{"formula": "vacant Si site near the interface of SiO2 on 4H-SiC(1-100)", "case": "5.5 Å into the 4H-SiC from interface 1, at a site bonded to 4 C", "xc": "TASK", "remark": "one site in one model; shallow levels aren't counted; the defect moves or rebonds away from this site", "stable charge state in the p-type limit (EF at the top of the 4H-SiC valence band) [e]": 2, "most stable charge state when EF lies at the CBM of 4H-SiC [e]": -3}